r²SCAN run on WSb2O6 (P21), 121Sb Mössbauer spectrum finished: mean isomer shift δ with respect to InSb = -4.71 mm/s
r²SCAN run on Au2Sb3 (No. 166), Mössbauer signal from 121Sb nuclei finished: mean isomer shift δ with respect to InSb = -2.05 mm/s
r²SCAN+rVV10 run on Y10Sb3Se7 (No. 12), Mössbauer signal from 121Sb nuclei finished: mean isomer shift δ with respect to InSb = 1.75 mm/s
r²SCAN+rVV10 run on RbK3Ag2Sb2 (No. 6), Mössbauer signal from 121Sb nuclei finished: mean isomer shift δ with respect to InSb = 1.11 mm/s
r²SCAN+rVV10 run on La8SnSb5 (No. 82), Mössbauer signal from 121Sb nuclei finished: mean isomer shift δ with respect to InSb = 1.26 mm/s
r²SCAN run on Sr4Sb2O9 (No. 14), Mössbauer signal from 121Sb nuclei finished: mean isomer shift δ with respect to InSb = 7.39 mm/s
r²SCAN run on PtCuSb4 (No. 14), Mössbauer signal from 121Sb nuclei finished: mean isomer shift δ with respect to InSb = -1.27 mm/s
r²SCAN+rVV10 run on SnSb3As (No. 9), Mössbauer signal from 121Sb nuclei finished: mean isomer shift δ with respect to InSb = -2.60 mm/s
r²SCAN run on Pd20Sb7 (R-3), 121Sb Mössbauer spectrum finished: mean isomer shift δ with respect to InSb = 1.84 mm/s
r²SCAN run on LaIr2Sb2 (No. 129), Mössbauer signal from 121Sb nuclei finished: mean isomer shift δ with respect to InSb = 2.33 mm/s
r²SCAN+rVV10 run on Sn3Sb2Se (No. 14), Mössbauer signal from 121Sb nuclei finished: mean isomer shift δ with respect to InSb = -1.09 mm/s
r²SCAN run on HfZr3Sb4 (No. 146), Mössbauer signal from 121Sb nuclei finished: mean isomer shift δ with respect to InSb = 1.01 mm/s